{"formula": "TlBiCdSe₃", "sg": "P2₁/m, No. 11", "xc": "r²SCAN+rVV10", "shortest Cd–Se bond length [Å]": 2.64, "shortest Bi–Se bond length [Å]": 2.77, "shortest Tl–Se bond length [Å]": 3.20}
{"formula": "PdCrTeO6", "sg": "P42nm", "xc": "r2SCAN meta-GGA", "shortest Te–O bond length [Å]": 1.94, "shortest Cr–O bond length [Å]": 1.97, "shortest Pd–O bond length [Å]": 2.05}
{"formula": "MgIn₃Sn", "sg": "P2₁/c, No. 14", "xc": "r2SCAN meta-GGA", "shortest Mg–Sn bond length [Å]": 2.98, "In–In nearest-neighbor distance [Å]": 3.03}
{"formula": "Ca2MnRh2", "sg": "C2/c", "xc": "r2SCAN meta-GGA", "shortest Mn–Rh bond length [Å]": 2.50, "shortest Ca–Rh bond length [Å]": 2.98}